Simulation summary

Calculations on Ca2Au2Mg3ZnGa2 [C2, No. 5] with PET-MAD-S 1.6 (machine-learned potential) yield a Debye characteristic temperature from elastic data of 272.9 K. Calculations on the (10-10) PtAgBi2 surface [P-3m1, No. 164] (film 3.8 angstroms in thickness) with r²SCAN+SOC yield a computed bandgap of 0.00 eV.